With HISS, we obtain for H interstitial in 1:4:1 (In:Ga:Zn) amorphous In-Ga-Zn oxide (174-atom sample no. 2, Fermi level at the conduction band minimum, against ½H2) (remark: a learned potential made the glass; not checked against measurements) a formation energy at the most stable site (charge +1) of -0.26 eV, a formation energy at the most stable site (charge -1, counting only the hydride at -1) of 0.12 eV and a formation energy at the most stable site (charge -1, as a hydroxyl beside two trapped electrons) of -0.63 eV. With r²SCAN + transition-state theory, we obtain for oxygen vacancy in amorphous InGaZnO4 (mean over samples) (remark: a learned potential made the glass; not checked against measurements) a log10 of the defect's diffusivity in cm²/s (at 100 °C, Fermi level at the conduction band minimum, with trapping at charge 0) of -19.1, a log10 of the defect's diffusivity in cm²/s (at 200 °C, Fermi level at the conduction band minimum, with trapping at charge 0) of -15.4, a log10 of the defect's diffusivity in cm²/s (at 300 °C, Fermi level at the conduction band minimum, with trapping at charge 0) of -12.9 and a log10 of the defect's diffusivity in cm²/s (at 400 °C, Fermi level at the conduction band minimum, with trapping at charge 0) of -11.3. Calculations on Zr substituting for Se in free-standing monolayer 1T-ZrSe2 with dielectric-dependent range-separated hybrid r²SCAN (remark: a shallow level, mostly set by the cell's size; depends on the cell's size; the same atoms are lower as another defect; such values missed their lab check) yield a transition level above valence band (+1/0) of 1.33 eV, a transition level below conduction band (+1/0) of 0.49 eV and a transition level relative to the vacuum level (+1/0) of -5.16 eV. Calculations on w-ZnO:Mg with Mg at 50% of cation sites ((0001) film at -2% biaxial strain, one quasi-random Zn24Mg24O48 cell) with DFT (LDA) (remark: not checked against measurements) yield a lattice constant a of 3.151 Å and a lattice constant c of 5.203 Å. With DFT-r2SCAN, we obtain for a perfect crystal of fcc Rh (pulled normal to (111) at 0 K with the lateral lattice held and no shear, in its smallest cell, which allows no slip, tension positive) a normal stress (at 18% strain) of 40.8 GPa, a normal stress (at 21% strain) of 41.0 GPa, a normal stress (at 21.75% strain) of 40.9 GPa, a normal stress (at 22.5% strain) of 40.8 GPa, a normal stress (at 24% strain) of 40.4 GPa and a normal stress (at 27% strain) of 39.1 GPa. Calculations on a shorted Al0.67Sc0.33N thin-film capacitor (wurtzite structure, (0001) orientation) with TiB2(0001) electrodes terminated by boron (8 cation planes thick, ordered alloy with zigzag chains of the rarer cation, AlB2-type TiB2 strained to fit the film, abrupt single-domain model, at the interface that the polarization points away from) with r²SCAN+rVV10 (remark: not checked against measurements; the electrode is strained by up to 6.8%; an electrode reconstructed) yield a distance from the film's outermost cations to the electrode's first plane of 2.44 Å, a buckling of the electrode's first plane of 1.00 Å, a Bader charge of the nearer half of the electrode of 5.10 e/nm², a mean Bader charge of the film's outermost N of -2.19 e and a greatest height of the film's N beyond its outermost cations of 0.65 Å. Calculations on CH3OH* on PhEt-covered Ru(0001) (1.3 PhEt nm⁻²) (1.59 nm² cell, PhEt: ethylbenzene) with optB88-vdW//rev-vdW-DF2 (remark: the same calculation in rev-vdW-DF2 missed its lab check on clean surfaces; the clean surface's cell may differ in width) yield a change in adsorption energy from the clean surface (positive if weaker) of 0.13 eV. With DFT-r2SCAN, we obtain for a Na(i) center in α-quartz SiO2 (space group P3_221, trigonal) (net spin 0 μB at charge +1 and 1 μB at charge 0) (remark: one charge is never the lowest (negative U); such energies were too low in their lab check) a vertical photoionization energy (electron release from charge 0) of 3.48 eV and a vertical emission energy if radiative (hole capture at charge 0) of 3.13 eV. With a mean-field microkinetic model on rev-vdW-DF2 (worse than guessing on published processes), we obtain for thermal ALD of Al3Ta on Al-terminated Al3Ta(110) from TaF5, then Al(N(CH3)2)3, then H2 (doses: 10 Pa for 2 s then 100 Pa for 10 s then 100 Pa for 10 s, with 5 s purges) (remark: this model missed its lab check; saturation is unsure, as dense layers rebuild the surface; growth, with solid AlN favoured; the co-reactant alone keeps depositing its own metal; the outcome rests on a by-product's vapour pressure, which is very unsure) a net Al growth per cycle (300 °C) of 16 atoms/nm² and a net Ta growth per cycle (300 °C) of 5.4 atoms/nm². With rev-vdW-DF2, we obtain for SiH2Cl(ads) → SiHCl(ads) + H(ads) on CoSi2(110) with mixed Co/Si termination (remark: this method missed its lab check) an activation barrier from the adsorbed reactant of 0.11 eV. Calculations on F/W(110) with 7.1 F atoms nm⁻² adsorbed on the originally clean surface (0.85 nm² cell) with rev-vdW-DF2//r²SCAN+rVV10 (remark: r2SCAN+rVV10 missed its lab check on level shifts) yield a work function of 5.34 eV and a change in work function from the unmodified surface of 0.34 eV. Calculations on intact adsorbed trisilylamine on Ir(111)-(2×2)-O (θ = 1/4, fcc sites) (coverage 0.98 per nm²) with r²SCAN on r²SCAN+rVV10 geometries (remark: at best metastable, as a reacted form is lower) yield a work function with the adsorbate of 4.90 eV. With rev-vdW-DF2//r²SCAN+rVV10, we obtain for the reaction Al(CH3)2* + F* + CH4(g) → Al(CH3)3* + HF(g) at the added Al atom (originally bonded to 5 F) on α-AlF3(01-12) + 1 AlF3 (1.92 nm² cell) (remark: not checked against measurements; a state may be metastable) a reaction energy of the ligand's uptake of 2.85 eV. With DFT (LDA), we obtain for tetragonal (P42/nmc) Hf0.5Zr0.5O2 with Y on 6.25% of the cation sites and compensating vacancies on 1.56% of the O sites (clamped to the polar phase's (001) plane at -2% biaxial strain, in its own lowest orientation, one quasi-random Hf15Zr15Y2O63 cell) (remark: not checked against measurements) a mean optical permittivity of 5.34. With scalar-relativistic MP2, we obtain for an isolated pair of neutral Ir and Bi atoms (lowest electronic state found, classical scattering by the repulsive part of the potential, by centre-of-mass energy) (remark: not checked against measurements; far from CCSD(T), as second order isn't enough) a momentum-transfer cross section (at 100 eV) of 6.10 Å² and a momentum-transfer cross section (at 300 eV) of 4.10 Å². Calculations on the band of the bend of OH bonded to three In (the higher in wavenumber of 2 such; 3 modes per cell) at the reacting site before the step O-H* + HfCl4 → O-HfCl3* + HCl on hydroxylated bixbyite In2O3(111), with 3.4 bridging OH per nm² (1.8 nm² cell) with DFT-PBEsol (remark: not checked against measurements) yield an infrared intensity (per cell, field normal to the surface) of 0.4 km/mol.